[r²SCAN] silicon (Fd-3m, no. 227), Be_Si at the perfect screw dislocation, Burgers vector 1/2⟨110⟩, line along ⟨110⟩, core structure: glide set, reconstructed with a double period, one defect per 15.4 Å of line: distance from Be to its nearest atom (in the bulk, charge -2) = 2.21 Å, Löwdin charge of Be (in the bulk, charge -2) = 1.36 e